{"formula": "Ca2ScNbO6", "sg": "C2/m", "xc": "r²SCAN", "B0 [GPa]": 168}
{"formula": "KAsTeO6", "sg": "P312", "xc": "r²SCAN shifted to the HSE06 gap", "n∞": 1.73, "ion-clamped dielectric constant": 3.00, "refractive index n (λ = 589 nm)": 1.76, "static electronic birefringence": 0.077, "589 nm birefringence": 0.084, "Abbe's number": 45}